SrSn3O4 (space group P-62c) by DFT (PBEsol) => effective mass of electrons 0.67 m_0
Ag2Al2STe3 (space group C2, #5) by TASK => effective mass of electrons 0.22 m_0